DFT results

Formula, Case, Functional, d_min(Ti-Cu) [Å], net Bader charge of the Ti solute atom [e], "Increase in normal expansion over the pure, solute-free grain boundary [Å]"
Ti in fcc Cu (at the Σ3 (112)[1-10] STGB), "substituting for Cu, 1.6 solute atoms per nm²", r2SCAN, 2.51, 1.43, 0.11